Relaxed structures from a DFT study of an O vacancy near the interface of SiO2 on the polar faces of Al0.25Ga0.75N

They can include metastable forms and reference structures, such as a clean host or a free molecule. Learned potentials proposed many of the starting structures, and made any amorphous part.

A periodic cell (Al20Ga59H6N75O72Si33, charge +2), relaxed in r2SCAN:
265
Lattice="11.4786 0 0 -0.4415 11.4701 0 0.8757 -0.6175 24.9292" pbc="T T T"
N 2.293 8.85 0.44
N 8.498 7.171 0.494
N 4.626 11.065 0.59
N 9.414 4.153 0.674
N 3.295 5.714 0.721
N 0.166 6.447 0.697
N 5.421 7.935 0.684
N 1.875 0.389 0.823
N 1.04 3.385 0.835
N 6.25 4.895 0.751
N 10.767 9.568 0.825
N 7.788 10.324 0.817
N 10.375 1.125 0.911
N 7.233 1.9 0.86
N 4.14 2.697 0.973
Ga 10.296 7.713 1.238
Ga 4.105 9.303 1.239
Ga 3.742 0.85 1.326
Ga 11.16 4.692 1.343
Ga 8.042 5.399 1.27
Ga 1.921 7.018 1.286
Ga 7.226 8.515 1.314
Al 1.048 10.063 1.323
Ga 6.804 0.089 1.364
Ga 9.019 2.391 1.407
Ga 2.786 3.97 1.444
Al 5.023 6.17 1.388
Al 9.486 10.851 1.437
Al 0.595 1.648 1.45
Ga 5.921 3.167 1.509
N 8.038 5.449 3.244
N 10.277 7.726 3.207
N 4.104 9.229 3.22
N 1.101 9.987 3.21
N 6.775 0.091 3.299
N 3.721 0.855 3.283
N 0.63 1.644 3.308
N 8.978 2.407 3.342
N 11.173 4.693 3.279
N 5.007 6.221 3.279
N 1.974 7.019 3.255
N 7.159 8.488 3.251
N 9.444 10.796 3.302
N 5.913 3.208 3.414
N 2.806 4.003 3.366
Ga 1.947 0.336 3.893
Ga 10.325 1.127 3.93
Ga 9.395 4.211 3.93
Al 6.321 4.978 3.929
Al 3.264 5.752 3.919
Ga 0.163 6.483 3.881
Ga 8.515 7.224 3.894
Al 5.426 7.989 3.872
Al 2.382 8.763 3.895
Ga 10.776 9.504 3.874
Ga 7.661 10.276 3.921
Ga 4.574 11.026 3.924
Ga 7.214 1.879 3.973
Ga 4.124 2.66 3.95
Ga 1.03 3.438 3.951
N 1.932 0.347 5.83
N 6.322 4.979 5.82
N 3.229 5.765 5.816
N 0.186 6.456 5.848
N 8.519 7.249 5.84
N 5.412 8.032 5.778
N 2.401 8.745 5.814
N 10.771 9.518 5.816
N 10.315 1.121 5.859
N 7.19 1.845 5.902
N 4.112 2.657 5.884
N 0.991 3.452 5.877
N 9.441 4.22 5.872
N 7.618 10.314 5.868
N 4.595 11.014 5.882
Al 1.924 6.989 6.431
Ga 9.422 10.792 6.441
Al 6.763 0.095 6.481
Ga 3.698 0.851 6.476
Ga 0.608 1.634 6.472
Ga 8.977 2.406 6.46
Ga 5.895 3.193 6.494
Ga 2.778 3.966 6.46
Al 11.18 4.704 6.457
Ga 8.076 5.467 6.518
Ga 5.008 6.252 6.509
Ga 10.298 7.741 6.453
Ga 7.174 8.51 6.495
Al 4.14 9.259 6.455
Ga 1.054 10.036 6.459
N 11.178 4.679 8.341
N 1.925 6.972 8.335
N 6.755 0.116 8.372
N 3.667 0.898 8.427
N 0.638 1.595 8.412
N 8.97 2.395 8.379
N 5.86 3.231 8.448
N 2.806 3.929 8.396
N 10.267 7.765 8.396
N 4.173 9.236 8.368
N 1.058 10.101 8.434
N 9.421 10.785 8.374
N 8.029 5.447 8.47
N 5.055 6.25 8.502
N 7.132 8.484 8.458
Al 4.111 2.685 8.945
Ga 0.114 6.471 8.949
Ga 2.383 8.765 8.922
Al 1.949 0.394 9.019
Ga 10.301 1.116 8.972
Ga 7.201 1.913 9.026
Ga 1.026 3.407 9.037
Ga 9.411 4.175 9.023
Ga 3.27 5.692 9.041
Ga 10.741 9.536 9.027
Ga 7.643 10.288 8.994
Ga 4.557 11.052 9.015
Al 6.316 4.954 9.136
Ga 8.507 7.238 9.102
Al 5.423 8.011 9.149
N 4.074 2.728 10.787
N 10.292 1.133 10.88
N 9.428 4.114 10.937
N 0.149 6.501 10.876
N 2.35 8.714 10.888
N 7.673 10.293 10.914
N 1.97 0.41 10.978
N 7.246 1.915 10.984
N 0.989 3.328 10.984
N 3.197 5.735 11.034
N 8.532 7.235 11.047
N 10.768 9.573 11.022
N 4.529 11.034 10.987
N 6.309 4.93 11.103
N 5.35 8.076 11.135
Al 1.869 6.968 11.204
Ga 1.094 10.07 11.367
Ga 6.775 0.114 11.517
Ga 3.796 0.992 11.49
Ga 11.192 4.685 11.523
Ga 9.406 10.844 11.504
Al 0.539 1.567 11.557
Al 9.008 2.382 11.556
Ga 5.809 3.081 11.577
Ga 2.743 3.898 11.661
Ga 8.151 5.406 11.673
Ga 10.316 7.742 11.736
Ga 7.218 8.534 11.675
Al 3.978 9.348 11.67
Ga 4.975 6.22 11.795
O 5.06 1.953 13.04
O 11.716 1.02 13.189
H 2.796 3.771 13.182
H 10.541 7.884 13.246
O 3.028 9.71 13.179
O 6.886 -0.146 13.292
O 9.28 2.155 13.259
O 11.369 5.133 13.276
O 8.665 5.234 13.404
O 7.567 8.886 13.45
O 4.991 6.043 13.634
O 9.091 11.051 13.676
Si 10.283 1.101 13.934
Si 7.531 10.39 14.001
Si 10.064 5.231 14.196
Si 5.188 2.209 14.647
Si 3.136 9.204 14.715
O 6.328 3.386 14.806
O 3.228 7.607 14.752
Si 4.147 6.292 14.975
O 3.713 2.601 15.203
O 3.03 5.137 15.248
O 10.056 6.558 15.182
O 10.162 4.023 15.275
O 4.484 9.847 15.279
O 10.585 1.439 15.493
O 5.62 0.947 15.557
O 7.05 10.491 15.559
O 1.146 3.174 15.73
O 1.838 9.539 15.677
Si 2.686 3.673 15.827
O 7.72 5.556 15.936
Si 5.515 10.891 15.924
Si 11.046 2.923 16.014
Si 7.095 4.034 16.08
Si 8.917 6.639 16.3
O 5.046 6.515 16.358
O 8.583 8.233 16.586
O 10.831 9.685 16.576
O 8.13 2.971 16.725
Si 0.893 9.374 16.956
O 5.934 4.213 17.215
O 2.961 3.758 17.414
Si 9.418 9.38 17.359
O 5.234 10.676 17.51
O 10.611 2.985 17.601
Si 5.598 5.723 17.681
O 8.542 10.698 17.737
O 9.464 6.167 17.76
O 1.024 7.994 17.835
O 1.411 10.638 17.985
Si 9.042 2.951 18.068
O 6.904 6.276 18.52
Si 3.119 4.624 18.734
O 4.394 5.626 18.77
O 9.977 8.944 18.838
O 8.783 1.594 18.892
O 1.853 5.625 18.934
Si 8.415 5.76 18.928
Si 5.553 -0.316 19.014
Si 8.553 0.033 19.091
O 4.737 1.082 19.096
O 8.563 4.15 19.061
Si 1.275 7.098 19.184
Si 1.607 -0.214 19.399
O 7.041 -0.244 19.591
O 3.296 3.441 19.834
O 4.214 9.973 19.84
O 2.435 8.029 19.941
O 2.387 0.974 20.029
Si 3.779 1.94 20.096
O 11.534 6.883 20.216
Si 10.113 9.775 20.216
O 8.879 6.482 20.295
O 11.597 10.539 20.308
O 9.057 10.965 20.302
Si 3.54 8.837 20.691
Si 10.163 7.069 21.076
O 10.058 8.668 21.342
O 4.492 1.981 21.506
O 5.708 -0.277 22.162
O 3.717 8.535 22.198
O 10.112 6.423 22.572
Si 5.298 1.192 22.659
O 6.132 8.627 23.136
O 1.591 7.324 23.207
O 10.219 1.923 23.35
O 5.359 4.155 23.253
O 11.506 4.275 23.265
O 2.771 4.714 23.312
O 1.537 0.823 23.428
O 6.532 1.931 23.386
O 8.807 4.128 23.378
O 7.397 6.243 23.395
O 4.689 6.597 23.533
O 2.207 9.908 23.473
O 7.777 10.878 23.503
O 8.745 8.305 23.551
Si 2.733 8.359 23.598
O 10.346 10.339 23.566
Ga 6.036 10.362 23.575
O 4.099 0.807 23.739
Ga 1.208 5.569 23.693
Si 8.959 6.715 23.695
Si 10.23 3.464 23.791
Ga 7.049 3.736 23.752
Si 6.159 7.233 23.848
Ga 11.274 0.586 23.88
Si 4.215 5.059 23.859
Si 2.745 -0.029 24.009
Si 8.879 9.839 23.977
H 1.951 2.771 24.74
H 11.576 9.043 24.733
H 8.063 1.265 24.764
H 5.085 2.138 24.891

A periodic cell (Al20Ga59H6N75O72Si33, charge +1, net moment 1 μB), relaxed in r2SCAN:
265
Lattice="11.4786 0 0 -0.4415 11.4701 0 0.8757 -0.6175 24.9292" pbc="T T T"
N 2.252 8.87 0.422
N 8.47 7.201 0.472
N 4.603 11.079 0.57
N 9.38 4.174 0.676
N 6.221 4.915 0.748
N 3.268 5.74 0.713
N 0.134 6.462 0.699
N 5.392 7.956 0.664
N 1.012 3.409 0.848
N 10.731 9.585 0.833
N 7.762 10.342 0.802
N 1.845 0.415 0.86
N 10.35 1.149 0.922
N 7.204 1.918 0.86
N 4.108 2.72 0.965
Ga 10.267 7.732 1.228
Ga 4.064 9.319 1.207
Ga 6.774 0.1 1.345
Ga 3.719 0.866 1.305
Ga 11.13 4.714 1.34
Ga 8.012 5.428 1.253
Ga 1.891 7.049 1.265
Ga 7.195 8.536 1.294
Al 1.019 10.078 1.31
Ga 8.989 2.411 1.404
Ga 2.759 3.998 1.436
Al 4.995 6.195 1.373
Al 9.457 10.872 1.428
Al 0.568 1.672 1.462
Ga 5.891 3.186 1.503
N 8.014 5.469 3.236
N 1.95 7.035 3.248
N 10.252 7.741 3.205
N 7.135 8.504 3.24
N 4.08 9.245 3.207
N 1.077 10.001 3.209
N 6.752 0.105 3.289
N 3.702 0.872 3.276
N 0.605 1.663 3.321
N 8.953 2.425 3.343
N 11.148 4.71 3.282
N 4.984 6.24 3.271
N 9.419 10.812 3.299
N 5.889 3.225 3.41
N 2.784 4.021 3.363
Ga 1.928 0.348 3.883
Ga 10.3 1.143 3.926
Ga 4.1 2.675 3.942
Ga 1.008 3.457 3.949
Ga 9.37 4.23 3.925
Al 6.298 4.996 3.919
Al 3.24 5.771 3.91
Ga 0.142 6.501 3.874
Ga 8.491 7.242 3.886
Al 5.402 8.008 3.86
Al 2.36 8.778 3.885
Ga 10.754 9.52 3.868
Ga 7.637 10.29 3.91
Ga 4.551 11.039 3.912
Ga 7.189 1.892 3.964
N 1.916 0.357 5.826
N 6.304 4.992 5.814
N 3.211 5.779 5.812
N 0.169 6.471 5.847
N 8.501 7.264 5.838
N 5.394 8.046 5.773
N 2.384 8.757 5.812
N 10.753 9.53 5.815
N 10.296 1.133 5.858
N 7.171 1.857 5.897
N 4.094 2.67 5.879
N 0.975 3.466 5.878
N 9.423 4.234 5.87
N 7.6 10.325 5.863
N 4.578 11.024 5.878
Al 1.908 7.003 6.429
Ga 9.404 10.803 6.438
Al 6.746 0.106 6.476
Ga 3.682 0.862 6.47
Ga 0.592 1.645 6.466
Ga 8.959 2.418 6.456
Ga 5.878 3.204 6.487
Ga 2.763 3.98 6.457
Al 11.164 4.718 6.455
Ga 8.059 5.481 6.514
Ga 4.991 6.265 6.504
Ga 10.281 7.754 6.452
Ga 7.156 8.523 6.493
Al 4.122 9.271 6.453
Ga 1.038 10.048 6.458
N 11.168 4.69 8.341
N 1.914 6.984 8.337
N 6.746 0.124 8.369
N 3.656 0.907 8.422
N 0.626 1.601 8.408
N 8.957 2.403 8.376
N 5.849 3.238 8.444
N 2.796 3.938 8.395
N 10.255 7.772 8.399
N 4.162 9.243 8.371
N 1.046 10.109 8.439
N 9.406 10.792 8.373
N 8.018 5.457 8.466
N 5.044 6.257 8.499
N 7.12 8.493 8.459
Al 4.101 2.693 8.946
Ga 2.372 8.774 8.935
Al 1.941 0.405 9.019
Ga 10.288 1.122 8.97
Ga 7.191 1.92 9.028
Ga 1.016 3.413 9.034
Ga 9.4 4.183 9.02
Ga 3.258 5.702 9.043
Ga 0.105 6.481 8.956
Ga 10.726 9.545 9.031
Ga 7.631 10.296 9.001
Ga 4.548 11.064 9.014
Al 6.307 4.959 9.132
Ga 8.494 7.247 9.108
Al 5.413 8.015 9.153
N 4.068 2.733 10.788
N 10.283 1.135 10.877
N 9.423 4.115 10.932
N 0.146 6.506 10.884
N 2.345 8.725 10.912
N 7.665 10.296 10.922
N 1.968 0.419 10.978
N 7.242 1.92 10.987
N 0.981 3.328 10.978
N 3.19 5.74 11.035
N 10.755 9.578 11.026
N 4.531 11.043 10.978
N 6.311 4.928 11.09
N 8.522 7.24 11.056
N 5.346 8.07 11.141
Al 1.866 6.975 11.228
Ga 1.079 10.084 11.361
Ga 6.771 0.12 11.532
Ga 3.8 0.997 11.509
Ga 11.186 4.684 11.523
Ga 9.395 10.851 11.522
Al 0.53 1.568 11.558
Al 9.005 2.385 11.561
Ga 5.803 3.086 11.581
Ga 2.734 3.901 11.664
Ga 8.148 5.405 11.678
Ga 10.308 7.745 11.746
Ga 7.21 8.54 11.694
Al 3.99 9.359 11.675
Ga 4.976 6.205 11.802
O 5.05 1.941 13.035
O 11.702 0.992 13.18
H 2.775 3.778 13.184
O 3.13 9.762 13.197
O 6.875 -0.133 13.308
O 9.284 2.146 13.259
O 11.374 5.092 13.278
H 10.526 7.879 13.257
O 8.679 5.207 13.399
O 7.526 8.897 13.474
O 5.029 5.884 13.618
O 9.067 11.047 13.696
Si 10.28 1.089 13.948
Si 7.499 10.398 14.042
Si 10.071 5.188 14.207
O 3.342 7.566 14.574
Si 5.175 2.188 14.651
Si 3.184 9.157 14.701
O 6.352 3.328 14.815
Si 4.19 6.237 14.948
O 3.698 2.609 15.171
O 10.085 6.515 15.183
O 10.159 3.98 15.284
O 3.033 5.136 15.287
O 4.483 9.773 15.405
O 10.596 1.419 15.5
O 5.549 0.906 15.558
O 1.841 9.383 15.59
O 7.013 10.504 15.601
O 1.14 3.181 15.781
Si 2.689 3.663 15.861
O 7.757 5.521 15.931
Si 5.476 10.877 16.002
Si 11.041 2.896 16.059
Si 7.109 4.006 16.087
O 5.09 6.513 16.316
Si 8.967 6.593 16.325
O 8.694 8.191 16.633
O 10.94 9.673 16.576
O 8.115 2.937 16.762
Si 1.004 9.306 16.965
O 5.929 4.211 17.191
O 3.023 3.7 17.433
Si 9.557 9.341 17.39
O 10.575 2.936 17.633
O 5.177 10.751 17.605
Si 5.62 5.727 17.66
O 9.501 6.07 17.767
O 1.074 7.883 17.791
O 8.603 10.607 17.766
O 1.689 10.465 17.93
Si 9.012 2.89 18.118
O 6.939 6.246 18.498
Si 3.153 4.612 18.733
O 4.403 5.649 18.723
O 10.183 8.932 18.841
O 8.704 1.514 18.907
O 1.855 5.553 18.912
Si 8.441 5.726 18.947
Si 5.591 -0.219 19.111
Si 8.655 -0.071 19.139
O 8.556 4.108 19.111
Si 1.322 7.047 19.182
O 5.017 1.271 19.258
Si 1.887 10.883 19.463
O 7.111 -0.437 19.638
O 2.538 0.96 19.832
O 3.6 10.285 19.848
O 3.38 3.492 19.875
O 2.447 7.944 19.965
Si 3.802 1.971 20.128
O 9.805 -0.485 20.234
O 11.552 6.794 20.19
Si 10.479 9.801 20.184
O 8.9 6.521 20.276
O 0.575 10.33 20.258
Si 3.724 8.672 20.622
Si 10.209 7.099 21.046
O 10.228 8.699 21.322
O 4.342 1.995 21.626
O 5.733 -0.234 22.083
O 3.579 8.667 22.22
O 10.094 6.444 22.55
Si 5.252 1.185 22.665
O 6.11 8.646 23.11
O 1.503 7.334 23.221
O 5.33 4.168 23.254
O 11.471 4.282 23.271
O 2.738 4.734 23.32
O 6.473 1.931 23.414
O 10.18 1.932 23.365
O 8.766 4.122 23.369
O 7.386 6.275 23.38
O 8.189 -0.562 23.497
O 1.54 0.917 23.49
O 4.674 6.607 23.504
O 8.738 8.348 23.505
Ga 6.006 10.379 23.526
Si 2.629 8.41 23.551
O 1.988 9.918 23.573
O 10.332 10.38 23.581
Ga 7.013 3.74 23.747
Ga 1.168 5.584 23.682
Si 8.946 6.76 23.66
O 4.124 0.668 23.776
Si 10.193 3.476 23.789
Si 4.188 5.083 23.845
Si 6.133 7.251 23.819
Ga 11.269 0.621 23.881
Si 2.694 -0.027 24.042
Si 8.86 9.874 23.957
H 11.552 9.062 24.741
H 8.036 1.282 24.764
H 1.918 2.779 24.751
H 5.071 2.163 24.883

A periodic cell (Al20Ga59H6N75O72Si33, charge +2), relaxed in HSE06:
265
Lattice="11.4786 0 0 -0.4415 11.4701 0 0.8757 -0.6175 24.9292" pbc="T T T"
N 8.493 7.178 0.496
N 2.293 8.849 0.451
N 4.622 11.066 0.6
N 9.408 4.157 0.679
N 3.292 5.714 0.724
N 0.165 6.449 0.704
N 5.417 7.938 0.692
N 1.873 0.389 0.836
N 1.036 3.385 0.844
N 6.244 4.896 0.753
N 10.764 9.569 0.833
N 7.782 10.323 0.832
N 10.369 1.131 0.92
N 7.226 1.903 0.868
N 4.134 2.695 0.976
Ga 10.293 7.715 1.242
Ga 4.101 9.305 1.244
Ga 3.738 0.85 1.335
Ga 11.156 4.694 1.346
Ga 8.034 5.404 1.267
Ga 1.919 7.02 1.29
Ga 7.221 8.514 1.318
Al 1.045 10.062 1.327
Ga 6.799 0.091 1.37
Ga 9.011 2.396 1.411
Ga 2.784 3.97 1.444
Al 5.019 6.171 1.389
Al 9.483 10.854 1.44
Al 0.589 1.648 1.457
Ga 5.912 3.17 1.512
N 8.03 5.45 3.24
N 10.269 7.724 3.208
N 4.097 9.23 3.222
N 1.095 9.985 3.214
N 6.767 0.091 3.303
N 3.715 0.855 3.289
N 0.623 1.643 3.313
N 8.969 2.409 3.344
N 11.165 4.694 3.28
N 4.999 6.221 3.279
N 1.967 7.018 3.256
N 7.151 8.487 3.253
N 9.437 10.796 3.304
N 5.904 3.208 3.416
N 2.8 4.003 3.366
Ga 1.941 0.334 3.892
Ga 10.316 1.127 3.925
Ga 1.022 3.44 3.947
Ga 9.386 4.212 3.928
Al 6.314 4.978 3.927
Al 3.256 5.752 3.919
Ga 0.157 6.482 3.88
Ga 8.505 7.222 3.892
Al 5.417 7.989 3.871
Al 2.377 8.759 3.895
Ga 10.768 9.502 3.87
Ga 7.651 10.276 3.917
Ga 4.566 11.025 3.925
Ga 7.206 1.879 3.972
Ga 4.117 2.662 3.951
N 1.923 0.344 5.827
N 6.312 4.976 5.815
N 3.22 5.761 5.814
N 0.176 6.455 5.844
N 8.508 7.247 5.836
N 5.402 8.028 5.774
N 2.391 8.741 5.812
N 10.759 9.515 5.81
N 10.303 1.119 5.853
N 7.179 1.844 5.899
N 4.101 2.655 5.883
N 0.983 3.45 5.871
N 9.43 4.219 5.867
N 7.607 10.311 5.863
N 4.583 11.011 5.88
Al 1.915 6.984 6.425
Ga 10.286 7.738 6.445
Al 4.132 9.255 6.446
Ga 1.041 10.033 6.449
Ga 9.41 10.79 6.432
Al 6.753 0.092 6.474
Ga 3.688 0.849 6.471
Ga 0.597 1.633 6.46
Ga 8.967 2.404 6.453
Ga 5.884 3.191 6.488
Ga 2.768 3.964 6.454
Al 11.17 4.7 6.45
Ga 8.065 5.465 6.512
Ga 5 6.249 6.501
Ga 7.163 8.508 6.488
N 11.165 4.673 8.332
N 1.914 6.967 8.33
N 6.741 0.113 8.364
N 3.654 0.892 8.422
N 0.622 1.593 8.399
N 8.956 2.393 8.37
N 5.847 3.229 8.441
N 2.794 3.925 8.388
N 10.252 7.759 8.384
N 7.12 8.481 8.448
N 4.162 9.23 8.356
N 1.042 10.094 8.421
N 9.405 10.781 8.362
N 8.015 5.442 8.461
N 5.045 6.245 8.491
Al 4.1 2.683 8.935
Ga 0.099 6.466 8.931
Ga 2.373 8.762 8.904
Al 1.929 0.389 8.994
Ga 10.286 1.111 8.956
Ga 7.189 1.911 9.015
Ga 1.014 3.402 9.025
Ga 9.397 4.171 9.012
Ga 3.263 5.687 9.029
Ga 10.722 9.53 9.011
Ga 7.628 10.285 8.982
Ga 4.547 11.043 9
Al 6.303 4.951 9.132
Ga 8.491 7.233 9.093
Al 5.412 8.005 9.137
N 4.062 2.718 10.779
N 1.945 0.399 10.949
N 10.275 1.126 10.861
N 9.414 4.113 10.925
N 0.137 6.496 10.855
N 2.333 8.712 10.866
N 7.656 10.293 10.901
N 7.233 1.911 10.967
N 0.974 3.324 10.97
N 3.184 5.732 11.018
N 8.514 7.231 11.034
N 10.746 9.569 11.002
N 4.512 11.024 10.976
N 6.293 4.926 11.098
N 5.338 8.07 11.117
Al 1.855 6.964 11.169
Ga 1.068 10.06 11.327
Ga 3.761 0.974 11.422
Ga 6.759 0.113 11.506
Al 0.52 1.562 11.53
Al 8.996 2.378 11.534
Ga 11.178 4.682 11.511
Ga 9.389 10.842 11.49
Ga 5.799 3.076 11.575
Ga 2.728 3.894 11.645
Ga 8.139 5.403 11.666
Ga 10.302 7.736 11.715
Ga 7.204 8.535 11.66
Al 3.963 9.332 11.655
Ga 4.96 6.22 11.783
O 5.089 2.009 13.048
O 11.705 1.002 13.157
O 9.283 2.158 13.234
H 2.785 3.769 13.171
H 10.534 7.879 13.229
O 3.027 9.641 13.172
O 6.872 -0.146 13.278
O 11.354 5.147 13.256
O 8.663 5.242 13.395
O 7.556 8.897 13.43
O 4.966 6.091 13.624
O 9.073 11.059 13.655
Si 10.279 1.101 13.907
Si 7.516 10.395 13.985
Si 10.059 5.239 14.186
Si 5.204 2.24 14.65
Si 3.13 9.205 14.726
O 6.332 3.42 14.836
O 3.243 7.62 14.85
Si 4.156 6.296 14.989
O 3.726 2.61 15.213
O 3.04 5.136 15.232
O 10.05 6.561 15.178
O 10.179 4.031 15.261
O 4.454 9.909 15.265
O 10.597 1.448 15.46
O 7.035 10.493 15.542
O 5.648 0.979 15.554
O 1.159 3.173 15.718
O 1.823 9.551 15.671
Si 2.693 3.681 15.822
Si 5.509 10.918 15.912
Si 11.059 2.925 15.992
O 7.73 5.557 15.955
Si 7.11 4.038 16.108
Si 8.923 6.642 16.304
O 5.072 6.476 16.364
O 8.586 8.234 16.587
O 10.827 9.685 16.581
O 8.155 2.976 16.729
Si 0.89 9.382 16.955
O 5.969 4.199 17.262
O 2.954 3.787 17.409
Si 9.415 9.382 17.359
O 5.225 10.693 17.497
O 10.634 2.977 17.581
Si 5.618 5.711 17.7
O 8.542 10.701 17.732
O 9.474 6.177 17.762
O 1.031 8.011 17.844
O 1.397 10.652 17.978
Si 9.072 2.952 18.064
O 6.92 6.27 18.539
Si 3.124 4.636 18.736
O 4.406 5.627 18.779
O 9.967 8.949 18.838
O 8.818 1.596 18.889
O 1.866 5.642 18.947
Si 8.435 5.759 18.931
Si 5.55 -0.312 19.003
Si 8.553 0.041 19.081
O 4.72 1.074 19.105
O 8.602 4.152 19.058
Si 1.285 7.114 19.189
Si 1.58 -0.188 19.38
O 7.038 -0.214 19.567
O 3.298 3.443 19.824
O 4.243 9.964 19.839
O 2.446 8.044 19.939
O 2.365 0.992 20.011
Si 3.765 1.941 20.094
O 11.546 6.902 20.224
Si 10.1 9.783 20.209
O 8.899 6.481 20.294
O 11.571 10.569 20.286
O 9.033 10.959 20.3
Si 3.555 8.841 20.689
Si 10.171 7.081 21.078
O 10.062 8.679 21.338
O 4.463 1.972 21.51
O 5.717 -0.263 22.172
O 3.709 8.549 22.197
O 10.104 6.443 22.575
Si 5.283 1.197 22.661
O 5.368 4.196 23.241
O 1.605 7.32 23.22
O 6.123 8.634 23.153
O 11.496 4.293 23.275
O 2.776 4.717 23.322
O 1.535 0.814 23.448
O 10.23 1.936 23.357
O 6.502 1.951 23.391
O 8.802 4.133 23.389
O 7.394 6.257 23.402
O 2.209 9.902 23.498
O 7.773 10.884 23.533
O 4.677 6.617 23.551
O 8.735 8.316 23.558
Si 2.742 8.357 23.607
O 10.339 10.343 23.599
Ga 6.033 10.37 23.584
O 4.095 0.797 23.746
Ga 1.215 5.569 23.701
Si 8.954 6.729 23.698
Si 10.227 3.474 23.798
Ga 7.043 3.747 23.751
Ga 11.271 0.591 23.889
Si 4.217 5.073 23.863
Si 6.155 7.24 23.859
Si 2.743 -0.035 24.025
Si 8.873 9.844 23.998
H 11.573 9.052 24.745
H 8.056 1.264 24.775
H 1.946 2.762 24.751
H 5.083 2.125 24.896
